Within DD-r²SCANH, CdMg2Se4Zn (I-42m) is found to have a computed widest gap near the Fermi level of 3.326 eV and a computed gap between filled and empty levels of 3.326 eV.
the In3La3RhSn2 (10-10) surface (P-62m) (slab thickness = 6.6 Å) was studied in r2SCAN, where its computed band gap equals 0.00 eV.
Within LDA, substitutional Ge on the As site (site 3 of 4) in Al3As4In3N2 (P3m1) (on 1 of 12 sublattice sites) is found to have a density of states within about 0.4 eV of the Fermi level of 0.132 states/eV per atom.
Ca2CoCu2O5 (Cmmm) was studied in PBEsol, where its volume equals 11.5 Å³/atom.
MgMnPd6 (I4mm) was studied in PBEsol, where its elastic constant C13 equals 142.4 GPa, its elastic constant C33 equals 205.4 GPa, its elastic constant C44 equals 89.81 GPa, its largest spin moment on one atom equals 3.921 μB, its Poisson's ratio (Hill average) equals 0.341 and its longitudinal speed of sound in a polycrystal equals 4.885 km/s.
Within PBEsol+DMFT, a neutral Sn-site vacancy in CaCu3O12Sn4 (Im-3) (40 atoms/cell) is found to have a largest lasting moment of a d shell in the paramagnet of 0.415 μB and a largest instantaneous moment of a d shell of 0.858 μB.
Substitutional Ni on the Co site in CoLa (R-3m) (on 1 of 14 sublattice sites) was studied in PBEsol, where its density of states within about 0.4 eV of the Fermi level equals 1.458 states/eV per atom.
A neutral Pt-site vacancy (site 3 of 4) in Pt4S2Se5Te (P3m1) (36-atom cell, μi = μi(pure element)) was studied in r²SCAN+D3(BJ), where its formation energy equals 3.62 eV.